Simulation summary

* KBiSTe (R3m), R3m ordering, 33% unlike pairs: hybrid DFT (HSE06) (remark: doubtful: a label or description may not fit the structure that was computed) calculated VBM–CBM gap 2.02 eV
* Fe2MnNi (Fm-3m), in the unit cell of Fe2MnPt: hybrid DFT (HSE06) calculated VBM–CBM gap 0.00 eV
* In2GaAlSb4 (Amm2), under biaxial strain of +1% in the (001) plane: vdW-DF-C09 calculated VBM–CBM gap 0.00 eV
* Li5PS (P4/mmm): vdW-DF3-opt2 calculated VBM–CBM gap 1.44 eV
* AuTaF6 (R-3): hybrid DFT (HSE06) calculated VBM–CBM gap 3.63 eV
* WCo (Pmma): hybrid DFT (HSE06) calculated VBM–CBM gap 0.00 eV
* HfZr4MoSi4 (P4/m): DFT (PBEsol) calculated VBM–CBM gap 0.00 eV
* C4H20Cl6Ir2O6 (P-1): r²SCAN+rVV10+SOC calculated VBM–CBM gap 2.34 eV
* MnRhGa (Pnma): hybrid DFT (HSE06) (remark: not the ground state) calculated VBM–CBM gap 0.00 eV
* Sc2RuCu (Fm-3m): DFT (PBEsol) calculated VBM–CBM gap 0.00 eV
* Sn2Pb2HgTe5 (Cm): hybrid DFT (HSE06) calculated VBM–CBM gap 0.00 eV
* Ge2Sb4SeTe7 (Pm), +1.12% shear strain between [010] and [001]: GW (G0W0@HSE06) (remark: doubtful) calculated VBM–CBM gap 0.48 eV
* YGe (P63/mmc), initially wurtzite: SCAN calculated VBM–CBM gap 0.00 eV [measured: YGe (Cmcm): band gap 0 eV (metallic, no gap)]
* NbAg2 (P6/mmm), strained +3.38% in shear between [0001] and [1-100]: hybrid DFT (HSE06) calculated VBM–CBM gap 0.00 eV
* Ag3HfF7 (Cm), under uniaxial strain of +2.4% in the [100] direction: DD-r²SCANH calculated VBM–CBM gap 5.10 eV
* PbZn3S4 (R3m), in the unit cell of PbZn3Se4: hybrid DFT (HSE06) calculated VBM–CBM gap 1.44 eV
* COS (R3m), +2% biaxial strain in the (10-10) plane: r²SCAN+rVV10 calculated VBM–CBM gap 5.03 eV
* AuCuIn2O2Se2 (P-4m2): revTPSS calculated VBM–CBM gap 0.00 eV
* Ba5SnS6 (C2/m), under biaxial strain of -1.5% in the (100) plane: hybrid DFT (HSE06) calculated VBM–CBM gap 2.53 eV
* Lu2TaN3O (Immm): DFT (PBEsol) (remark: doubtful: the gap is so narrow that the bands may be crossed or inverted) calculated VBM–CBM gap 0.08 eV
* Cr3Co7 (C2/m): DFT (PBEsol) calculated VBM–CBM gap 0.00 eV
* ordered Ge1.5Si1.5C2 (Imm2), strained +2.25% in shear between [010] and [100]: r²SCAN+D3(BJ) calculated VBM–CBM gap 0.00 eV
* KMgCuS2 (P2/c): hybrid DFT (HSE06) calculated VBM–CBM gap 3.63 eV
* CaCoNiGe2 (P42/mmc): DFT (PBEsol) calculated VBM–CBM gap 0.00 eV
* Ba2TiSnO6 (P4/mmm): DFT (r2SCAN) calculated VBM–CBM gap 2.24 eV
* Ni2FeTaO6 (R3): hybrid DFT (HSE06) calculated VBM–CBM gap 3.45 eV
* Ag2InGaGeO6 (C2): DD-RSH-CAM calculated VBM–CBM gap 3.28 eV
* LaY3Ge2Mo2O16 (C2), under biaxial strain of -1.5% in the (010) plane: SCAN calculated VBM–CBM gap 2.56 eV
* PbGe4O9 (C2), under uniaxial strain of +1.2% in the [100] direction: evGW0@PBEsol calculated VBM–CBM gap 5.43 eV
* Eu2AuGe (Fm-3m): SCAN calculated VBM–CBM gap 0.00 eV
* Ru2Nb2C3 (C2/m), under biaxial strain of +2% in the (010) plane: OFR2 calculated VBM–CBM gap 0.00 eV
* Ti4IrRh3As4 (P-43m): r²SCANh calculated VBM–CBM gap 1.72 eV